First-principles data

[r2SCAN] AgGa3As2Se2 (space group P-4m2): mean atomic volume = 23.9 Å^3/atom
[HSE06] Y2Si2O7 (space group Fd-3m): formation enthalpy = -3.21 eV/atom
[r2SCAN+rVV10] Rb2AgVSe4 (space group Fddd): modulus of rigidity = 8 GPa, modulus of elasticity in tension = 22 GPa
[r2SCAN+U] W2Mn3Ni3Li4O16 (space group Cm): incompressibility = 132 GPa